Simulation summary

We ran DFT-PBEsol on SbAsP6 (space group No. 146) and found that its theoretical energy band gap is 0.57 eV.